Computed values

clean w-ZnO(101̄0), top Zn atom (originally bonded to 3 O), periodic surface cell, 1.34 nm² in area | r²SCAN+rVV10 | Bader charge of the Zn atom 1.25 e | shortest bond length between the Zn atom and the surface 1.84 Å
(110) ZnF₂, top Zn atom (originally bonded to 5 F) carrying 1 OCH3 (the surface has 1 F fewer), periodic surface cell, 1.65 nm² in area | r²SCAN+rVV10 | Bader charge of the Zn atom 1.48 e | net Bader charge of all ligands -0.60 e | outward relaxation of the Zn atom 0.00 Å | shortest bond length between the Zn atom and the surface 1.96 Å | remaining back-bond count of the Zn atom to the surface 4